1. Ta4Nb4SiCN4 (space group C222), -4.5% biaxial strain in the (001) plane, other dimensions held: DFT (PBEsol) electronic DOS in a window of about ±0.4 eV centered on the Fermi energy 0.378 states/eV per atom, strain-induced change in total energy 115.3 meV atom⁻¹, average of the two in-plane principal stresses (tension taken as positive) -35.71 GPa
2. cubic PtPdSi (space group P-43m): DFT (PBEsol) electronic DOS in a window of about ±0.4 eV centered on the Fermi energy 0.434 states/eV per atom
3. CoNi2Al3 (space group P4/mmm): DFT (r2SCAN) electronic DOS in a window of about ±0.4 eV centered on the Fermi energy 0.404 states/eV per atom, spin polarisation in the vicinity of the Fermi level 10.38 %, maximum local spin moment 0.693 Bohr magnetons
4. monoclinic Ti2Ni2GeSi (space group P21/m), +1% biaxial strain in the (010) plane, other dimensions held: DFT (LDA) (remark: doubtful: the average over energy may be far from the value at the Fermi level itself, and can even change the other way) electronic DOS in a window of about ±0.4 eV centered on the Fermi energy 0.516 states/eV per atom
5. tetragonal CaNaO2 (space group P4/mmm): r²SCAN+rVV10 (remark: doubtful) electronic DOS in a window of about ±0.4 eV centered on the Fermi energy 1.069 states/eV per atom
6. Cr4OTe3Cl4 (space group Pmm2): DFT (r2SCAN) electronic DOS in a window of about ±0.4 eV centered on the Fermi energy 0.324 states/eV per atom, spin polarisation in the vicinity of the Fermi level 73.55 %, maximum local spin moment 3.555 Bohr magnetons
7. orthorhombic LiMn2O4 (space group Imma): DFT (r2SCAN) (remark: not the ground state) electronic DOS in a window of about ±0.4 eV centered on the Fermi energy 0.210 states/eV per atom, spin polarisation in the vicinity of the Fermi level 98.89 %, maximum local spin moment 3.010 Bohr magnetons
8. Nb8C3N5 (space group Pmmm), +1.5% biaxial strain in the (001) plane, other dimensions held: DFT (PBE) electronic DOS in a window of about ±0.4 eV centered on the Fermi energy 0.438 states/eV per atom, average of the two in-plane principal stresses (tension taken as positive) 9.508 GPa